Compound	Space group	Case	Theory	Remark	Result
Fe₃Co₄Ni₅	Pmm2, orthorhombic	point defect Au_Co (site 1 of 4), doped with 25% gold	PW91	-	density of states within about 0.4 eV of the Fermi level 0.818 states/eV per atom; spin polarisation near the Fermi level -50.53 %; net spin moment of the cell 16.03 μB; largest spin moment on one atom 2.876 μB
HgZnSiSe₄	I4̄, tetragonal	point defect Bi_Si, site fraction 1/5	AM05	-	calculated widest gap near the Fermi level 0.913 eV; calculated gap between filled and empty levels 0.000 eV
InAlO3	R32	-	r²SCAN+D3(BJ)	-	electron effective mass 0.29 electron masses
NaCdSb	Pnma, orthorhombic	(010) slab, t_film = 4.7 Å	DFT-LDA	-	ionization energy 4.07 eV
NaAlSi	P4/nmm, tetragonal	point defect Ge_Al, site fraction 1/8	DFT (PBEsol)	-	density of states within about 0.4 eV of the Fermi level 0.176 states/eV per atom
Th₂CoN₃	Immm, orthorhombic	(100) slab, t_film = 7.0 Å	r2SCAN meta-GGA	doubtful	work function 3.16 eV
InGa3As4	Cm	(010) surface, 10.2 Å film	SevenNet-l3i5+D3(BJ) (machine-learned potential)	-	surface energy 0.69 J/m²
HfSiC₂	P3m1, trigonal	(112̄0) slab, t_film = 6.6 Å	DFT (PBEsol)	-	electron affinity 2.80 eV